Simulation summary

compound  symmetry  method  remark  ZnSeF–ZnSF mixing energy (C2 endmembers as reference) [meV per atom]
Zn4SeS3F4  P1  hybrid DFT (HSE06)  doubtful: it includes the strain energy of another functional's geometry  2.765